First-principles data

Compound, Symmetry, System, Method, Remark, Relative energy vs. I-42d ordering [meV atom⁻¹]
AgAlS2, Aem2, -, PBEsol, -, 62.87
silver gallium diselenide (AgGaSe2), Aem2, -, HSE06, doubtful: it includes the strain energy of another functional's geometry, 49.91
silver indium diselenide (AgInSe2), Pmn21, -, PET-OMat-S (machine-learned potential), -, 55.90
lithium metaaluminate (LiAlO2), Cm, -, MS2, doubtful: it includes the strain energy of another functional's geometry, 108.9
copper(I) gallium oxide (CuGaO2), C2, C2 order, r²SCAN, doubtful: it includes the strain energy of another functional's geometry, 62.37
CuAsN2, P1, -, rev-vdW-DF2, doubtful: it includes the strain energy of another functional's geometry, 135.0
cadmium tin diphosphide (CdSnP2), Amm2, -, HSE06, doubtful: it includes the strain energy of another functional's geometry, 86.86
copper indium disulfide (CuInS2), Aem2, -, r²SCAN, -, 34.57
Ga2SiSe, Aem2, -, MS2, doubtful: it includes the strain energy of another functional's geometry, 26.20
ordered MgS0.5Te0.5, P1, -, MS0, -, 20.94
GaAlBi2, Ama2, -, HSE06, doubtful: it includes the strain energy of another functional's geometry, -1.576
silver aluminum diselenide (AgAlSe2), P-4m2, -, PET-OMat-S (machine-learned potential), -, 31.66
magnesium germanium diphosphide (MgGeP2), Cm, -, PET-OMat-S (machine-learned potential), -, 128.8
ordered AlP0.5As0.5, P-4m2, -, PBEsol+D3(BJ), doubtful: it includes the strain energy of another functional's geometry, 4.412
cadmium germanium diphosphide (CdGeP2), Amm2, -, r2SCAN-L, doubtful: it includes the strain energy of another functional's geometry, 127.1
ZnSnAs2, Ama2, -, r2SCAN0, doubtful: it includes the strain energy of another functional's geometry, 31.20